First-principles data

At the r2SCAN meta-GGA level, intergranular diffusion of B along the Σ9 (221)[1-10] symmetric tilt boundary in bcc W (remark: this method missed its lab check) shows an activation energy including any defect formation (along [1-10]) of 1.29 eV, an activation energy including any defect formation (along [11-4]) of 2.48 eV, an activation energy in the easiest direction minus the bulk's of -0.41 eV and an activation energy in the easiest direction minus the bulk's, plus the segregation energy of -3.88 eV. At the RPBE level, Ag diffusion along the Σ17 (410)[001] symmetric tilt grain boundary in fcc Cu (remark: the same calculation in r2SCAN missed its lab check; may depend on the cell's width) shows an activation energy including any defect formation (along [001]) of 1.22 eV, an activation energy in the easiest direction minus the bulk's of -0.34 eV and an activation energy in the easiest direction minus the bulk's, plus the segregation energy of -1.07 eV. At the DFT (PBEsol) level, P migration along a Σ3 [1-10](111) symmetric tilt boundary of bcc-Mo (remark: the same calculation in r2SCAN missed its lab check) shows an activation energy including any defect formation (along [1-10]) of 2.25 eV, an activation energy including any defect formation (along [11-2]) of 2.25 eV, an activation energy in the easiest direction minus the bulk's of -1.65 eV and an activation energy in the easiest direction minus the bulk's, plus the segregation energy of -3.24 eV. According to DFT (PBEsol), lattice diffusion of Br in fcc Rh (remark: the same calculation in r2SCAN missed its lab check) has an activation energy including any defect formation of 3.32 eV. According to RPBE, Cl diffusion along the coincidence interface of Rh(111) with N-terminated TiN(111) (matched at 16:13 surface cells, rotated by 13.9°, TiN strained by -0.4% and -0.4%) (remark: the same calculation in r2SCAN missed its lab check; an idealized interface) has an activation energy including any defect formation (along [-101]) of 1.67 eV, an activation energy including any defect formation (along [1-21]) of 1.67 eV, an activation energy in the easiest direction minus the bulk's of -0.93 eV and an activation energy in the easiest direction minus the bulk's, plus the segregation energy of -2.50 eV. According to DFT (PBEsol), Rh diffusion in bulk hcp Ru (remark: the same calculation in r2SCAN missed its lab check) has an activation energy including any defect formation of 5.46 eV. At the r2SCAN meta-GGA level, F GB diffusion in fcc Ir (along the Σ7 (321)[-111] symmetric tilt GB) (remark: this method missed its lab check) shows an activation energy including any defect formation (along [-111]) of 1.87 eV, an activation energy including any defect formation (along [1-45]) of 2.37 eV, an activation energy in the easiest direction minus the bulk's of -1.07 eV and an activation energy in the easiest direction minus the bulk's, plus the segregation energy of -2.72 eV. According to r2SCAN meta-GGA, titanium interfacial diffusion at the coincidence-lattice interface of Mo(110) against Ta-terminated WC-type TaN(0001) (coincidence-site match of 15:14 surface cells, θ = 0.4°, TaN strain 1.4%, -0.7%) (remark: this method missed its lab check; an idealized interface) has an activation energy including any defect formation (along [-111]) of 4.89 eV, an activation energy including any defect formation (along [1-12]) of 4.50 eV, an activation energy in the easiest direction minus the bulk's of -0.06 eV and an activation energy in the easiest direction minus the bulk's, plus the segregation energy of 0.06 eV.